Computed values

crystal; case; theory; density of states within about 0.2 eV of the Fermi level [states/eV per atom]; mean Fermi velocity [10⁵ m/s]; energy relative to the unstrained cell [meV/atom]; uniaxial stress, positive in tension [GPa]
L21 LaCu₂In; -3% axial strain in the [111] direction; DFT (PBEsol); 0.391; 5.152; 4.512; -2.655